Formula, Symmetry, Case, Functional, Remark, Result
4H-SiC, "P63mc, no. 186", "Ag_Si, Si_h site, net magnetic moment 2 μB when the charge is -1 and 1 μB when it is -2", r2SCAN, the spin is unsure; such energies were too low in their lab check, classical (Franck-Condon) emission energy for radiative electron capture at charge -1 0.66 eV; vertical photoionization energy for electron emission from charge state -2 1.14 eV; vertical emission energy for radiative hole capture at charge state -2 1.47 eV; optical ionization energy (vertical) for hole detrapping from charge -1 1.95 eV
m-HfO2, -, "N_i, μ_tot(q = -2) = 1 μB, μ_tot(q = -3) = 0 μB", HSE06, one charge is never the lowest (negative U); the same atoms are lower as another defect; such energies were too low in their lab check, classical (Franck-Condon) emission energy for radiative electron capture at charge -2 0.80 eV; vertical photoionization energy for electron emission from charge state -3 4.44 eV
diamond cubic Si, Fd-3m, "S on Si's site next to Sn on Si's site, net spin 1 μB at charge +1 and 0 μB at charge 0", HSE06, such energies were too low in their lab check, classical (Franck-Condon) emission energy for radiative electron capture at charge +1 0.16 eV; vertical photoionization energy for electron emission from charge state 0 0.20 eV; vertical emission energy for radiative hole capture at charge state 0 0.94 eV; optical ionization energy (vertical) for hole detrapping from charge +1 0.97 eV
alpha-quartz SiO2, "P3221, no. 154", "Va_O, μ_tot(q = +2) = 0 μB, μ_tot(q = +1) = 1 μB", HSE06, one charge is never the lowest (negative U); such energies were too low in their lab check, classical (Franck-Condon) emission energy for radiative electron capture at charge +2 1.72 eV; vertical photoionization energy for electron emission from charge state +1 6.82 eV; vertical emission energy for radiative hole capture at charge state +1 1.01 eV; optical ionization energy (vertical) for hole detrapping from charge +2 6.10 eV